I4/mcm TiSb2(110) on I41/amd SrCu2O2(100) by r²SCAN+rVV10 with HSE06 band edges (remark: this method failed a lab check: a barrier's change between two metals on one substrate) → electron barrier 1.45 eV, hole barrier 1.64 eV
Au3In on top of ZnTe(001) by r²SCAN with HSE06 band edges (remark: this method failed its lab check) → electron barrier 1.24 eV, hole barrier 0.72 eV
Gd3Si5 on top of diamond(110) by r²SCAN with HSE06 band edges (remark: this method failed its lab check; 4f levels left out) → electron barrier 4.26 eV, hole barrier 1.04 eV
La5Si3 on top of Si(100), with Ir segregation by r²SCAN with HSE06 band edges (remark: this method failed its lab check) → electron barrier 0.44 eV, hole barrier 0.68 eV